First-principles data

Compound & Space group & System & Theory & Remark & Total spin moment m$_{s}$ of the cell [μ_B] & Largest atomic spin magnetic moment [μ_B] \\
\hline
Cs$_{3}$Na$_{3}$As$_{2}$ (cesium sodium arsenide) & R$\bar{3}$m & substitutional cadmium on the sodium site (Cd$_{\mathrm{Na}}$), 1 in 12 & DFT-PBEsol & doubtful & 0.265 & 0.007 \\